Calculated properties

The band of the bend of SiH bonded to three Si (mixed with the wag of PH2 bonded to Si; 7 modes per cell) at the reacting site after the step PH3(g) → PH2* + H* (at two bonded surface atoms (bare Si and bare Si)) on Si(110) covered with hydrogen except at the reacting site (in-plane cell area of 1.3 nm²) was studied in rev-vdW-DF2 (remark: the product may have lower forms), where its ω_harm (intensity-weighted mean) equals 612 cm^-1.

The band of the C-C stretch of CH bonded to two C and Hf (mixed with the bend of CH bonded to two C and Hf; C-C stretch of CH3 bonded to C; the 3rd highest in wavenumber of 3 such; one mode per cell) at the reacting site after the step N-H* + Hf(MeCp)2Me(OMe) → N-Hf(MeCp)2(OMe)* + CH4 on β-Si3N4(0001) with 6.0 NH2/nm² and 6.0 NH/nm² (in-plane cell area of 1.5 nm²) was studied in r2SCAN+rVV10 (remark: such values missed their lab check in r2SCAN+rVV10; the product may have lower forms), where its harm. freq. equals 1267 cm^-1 and its vibrational wavenumber in the harmonic approximation with hydrogen exchanged for deuterium equals 1220 cm^-1.

Within PBEsol, the band of the rock of SiH3 bonded to C (mixed with the motion of the slab's own bonds; the lower in wavenumber of 2 such; one mode per cell) at the reacting site after the step SiH4(g) → SiH3* + H* (at two bonded surface atoms (bare Si and bare C)) on otherwise hydrogen-covered (11-20) face of 4H-SiC (in-plane cell area of 1.1 nm²) (remark: the product may have lower forms; less sure, as it couples to atoms that were held) is found to have a harm. freq. of 569 cm^-1.

The band of the Si-H stretch of SiH bonded to Cl and two O (one mode per cell) at the reacting site after the step O-SiHCl2* + H2O → O-SiHCl(OH)* + HCl (earlier: SiHCl3 binds at O-H and loses Cl as HCl) on amorphous SiO2 slab bearing 4.1 OH per square nanometer of surface (in-plane cell area of 1.5 nm²) was studied in PBEsol (remark: such values missed their lab check in r2SCAN+rVV10; one small patch, and a learned potential made the glass; the product may have lower forms), where its harm. freq. equals 2240 cm^-1.

Si on Hf's site next to Ti on Hf's site in monoclinic HfO2 in P21/c (charge 0, C1 symmetry, local vibrational mode: the 2nd highest of 2, mainly a stretch of O-Si) was studied in PBEsol at r2SCAN's lattice (remark: its lab check passed, but had no case like this; may lie within the host's longitudinal optical band), where its harm. freq. equals 822 cm^-1.

The band of the bend of GeH bonded to three Ge (6 modes per cell) at the reacting site after the step H2S(g) → SH* + H* (at two bonded surface atoms (bare Ge and bare Ge)) on Ge(110) covered with hydrogen except at the reacting site (in-plane cell area of 1.4 nm²) was studied in r2SCAN+rVV10 (remark: the product may have lower forms), where its ω_harm (intensity-weighted mean) equals 565 cm^-1 and its vibrational wavenumber in the harmonic approximation with hydrogen exchanged for deuterium equals 403 cm^-1.

gaseous TaH3 (name: tantalum trihydride) was studied in ωB97X-D3(BJ), where its harmonic wave number ν̃ of vibration 1 of 6 in order of increasing energy equals 144 cm^-1, its harmonic wave number ν̃ of vibration 2 of 6 in order of increasing energy equals 671 cm^-1, its harmonic wave number ν̃ of vibration 3 of 6 in order of increasing energy equals 714 cm^-1, its harmonic wave number ν̃ of vibration 4 of 6 in order of increasing energy equals 1790 cm^-1, its harmonic wave number ν̃ of vibration 5 of 6 in order of increasing energy equals 1806 cm^-1 and its harmonic wave number ν̃ of vibration 6 of 6 in order of increasing energy equals 1850 cm^-1.

Within r²SCAN, a complex of a substitutional N impurity at the Se site and a substitutional Ta impurity at the W site in 2H-tungsten diselenide (2H polytype, at the measured lattice, charge -1, Cs symmetry, local vibrational mode: the 2nd highest of 4) is found to have a harm. freq. of 588 cm^-1 and a harmonic LVM frequency (defect nitrogen as ¹⁵N instead of ¹⁴N) of 569 cm^-1.

Within PBEsol at r2SCAN's lattice, the O interstitial in gallium nitride (charge 0, Cs symmetry, local vibrational mode: the 2nd highest of 3, in a phonon gap) (remark: its lab check passed, but had no case like this) is found to have a harm. freq. of 430 cm^-1.

A complex of the H interstitial and an O interstitial in monoclinic zirconia in P21/c, no. 14 (charge -1, C1 symmetry, local vibrational mode: the 3rd highest of 3, a bend or wag of H across its bond to O) was studied in HSE06 at r2SCAN's lattice (remark: may lie within the host's longitudinal optical band), where its harm. freq. equals 866 cm^-1.

A gain peak (mostly the umbrella of CH3 bonded to C; the higher in wavenumber of 2 such) in the infrared difference spectrum (after less before, reacting groups only, field normal to the surface, 20 cm-1 line width) of the step AsH2C(CH3)3(g) → AsHC(CH3)3* + H* (at two bonded surface atoms (bare Al and bare As)) on clean AlAs(110) (in-plane cell area of 1.4 nm²) was studied in r2SCAN+rVV10 (remark: the product may have lower forms), where its harm. freq. equals 1406 cm^-1.

Interstitial H next to interstitial H in α-Al2O3 in R-3c (charge +2, C1 symmetry, local vibrational mode: the 2nd highest of 6, mainly a stretch of O-H) was studied in PBEsol at r2SCAN's lattice (remark: rough, as the stretch pulls hard on its neighbours), where its harm. freq. equals 2953 cm^-1.

The band of the N-H stretch of hydrogen-bonded NH3 bonded to Al (the higher in wavenumber of 2 such; 3 modes per cell) on AlN(0001) with three NH2 and one NH3 per four surface Al atoms (one adsorbate on each) (in-plane cell area of 1.0 nm²) was studied in PBEsol (remark: the slab has an unscreened polarization field), where its ω_harm (intensity-weighted mean) equals 3053 cm^-1.

The band of the antisymmetric N-H stretch of NH2 bonded to two Mo (one mode per cell) at the reacting site after the step NH3 → NH2* + H* (NH3 dissociates at a bond to H) on clean Mo(110) (in-plane cell area of 1.1 nm²) was studied in PBEsol (remark: such values missed their lab check in r2SCAN+rVV10; the product may have lower forms), where its harm. freq. equals 3414 cm^-1.

Within ωB97X-D3(BJ), gaseous ZrHF2 (name: difluorohydridozirconium) is found to have a harmonic wave number ν̃ of vibration 2 of 6 in order of increasing energy of 157 cm^-1, a harmonic wave number ν̃ of vibration 3 of 6 in order of increasing energy of 512 cm^-1, a harmonic wave number ν̃ of vibration 4 of 6 in order of increasing energy of 648 cm^-1, a harmonic wave number ν̃ of vibration 5 of 6 in order of increasing energy of 689 cm^-1 and a harmonic wave number ν̃ of vibration 6 of 6 in order of increasing energy of 1656 cm^-1.

A complex of a substitutional N impurity at the O site and a substitutional Si impurity at the Ga site in IGZO in P2/m, no. 10 (Ga and Zn ordered in rows, charge +2, C1 symmetry, local vibrational mode: the 2nd highest of 3) was studied in r²SCAN (remark: its lab check passed, but had no case like this), where its harm. freq. equals 889 cm^-1, its ω_harm (defect ²⁸Si → ³⁰Si) equals 877 cm^-1 and its harmonic LVM frequency (defect nitrogen as ¹⁵N instead of ¹⁴N) equals 886 cm^-1.